We ran LAK on r2SCAN geometries on an O atom (bonded to 2 In and 1 Ga; 3.11 Å from the defect) at an O vacancy (charge +2; the missing O was bonded to 1 In, 2 Ga and 1 Zn; nearest metals Ga at 2.2 Å, Ga at 2.2 Å, In at 2.3 Å, Zn at 2.7 Å and In at 3.3 Å) in amorphous-phase InGaZnO4 (remark: such values missed their lab check; a learned potential made the glass) and found that its C_Q(¹⁷O) is 5.35 MHz.